RaCO3 (space group P63mc), substrate: Ti(0001)
functional: r2SCAN meta-GGA
ε_misfit on Ti(0001) (best simple lattice match): 6.4 %
misfit strain for the best symmetry-preserving match to Ti(0001): 6.4 %
minimal coincident interface area (MCIA) with Ti(0001) at 2% tolerance: 231 Å²